[DFT-r2SCAN] SrPb4Se5 (Immm) (remark: doubtful): mean electron effective mass = 0.35 m_e
[DFT-r2SCAN] Zn2GeSiAs4 (I-4): mean electron effective mass = 0.18 m_e
[optPBE-vdW] CsNa2Au3Bi2 (R-3m) (remark: doubtful: it relaxed to a cell whose proportions differ from the given one's by over 8%): mean electron effective mass = 0.16 m_e
[DFT-r2SCAN] LaNaOSe (P4/nmm) (remark: doubtful): mean electron effective mass = 0.42 m_e
[DFT-r2SCAN] LuSc3S3O4 (Amm2) (remark: doubtful: two programs disagree under PBEsol): mean electron effective mass = 0.43 m_e
[r²SCAN+D4] CuMgZnAlTe4 (I-4): mean electron effective mass = 0.16 m_e
[DFT-HSE06] GaVO4 (Cmcm): mean electron effective mass = 2.80 m_e
[N12] Ir2SbAsSe2 (P2_1): mean electron effective mass = 0.40 m_e
[DFT-PBEsol] Nb2Co2GaBi (I-42d) (remark: doubtful: two programs disagree under PBEsol): mean electron effective mass = 0.27 m_e
[LAK] MgLaNO (P4/mmm): mean electron effective mass = 0.26 m_e
[DFT-PBEsol] LaPO3 (R3m) (remark: doubtful): mean electron effective mass = 1.95 m_e
[DFT (LDA)] YAgTe2 (P2/m): mean electron effective mass = 0.24 m_e
[TM] BeCN2 (I-4m2): mean electron effective mass = 0.77 m_e
[DFT (LDA)] Ga3PAsSb (Cm) (remark: doubtful: the gap is so narrow that the bands may be inverted): mean electron effective mass = 0.03 m_e
[DFT-r2SCAN] NaHgBiBr3Cl3 (P1) (remark: doubtful: two programs disagree under PBEsol): mean electron effective mass = 1.55 m_e
[DFT-r2SCAN] AgCoS2 (C2/m) (remark: doubtful): mean electron effective mass = 0.43 m_e
[MS1] Rb2AuH (R-3m) (remark: doubtful): mean electron effective mass = 0.41 m_e
[DFT-r2SCAN] PbZn3TeSeS2 (Pm): mean electron effective mass = 0.35 m_e
[mBEEF] KCaSb (P63/mmc): mean electron effective mass = 0.47 m_e
[DFT-r2SCAN] BaInGeH (P3m1): mean electron effective mass = 0.05 m_e
[optB88-vdW] Na2Ga2O2SSe (Pm): mean electron effective mass = 0.26 m_e
[r²SCAN+D3(BJ)] HfZrTiS6 (Cm) (remark: doubtful): mean electron effective mass = 0.78 m_e
[rVV10] ZnSnO3 (C2/m): mean electron effective mass = 0.21 m_e
[SCAN+rVV10] RbKNaSb (F-43m): mean electron effective mass = 0.14 m_e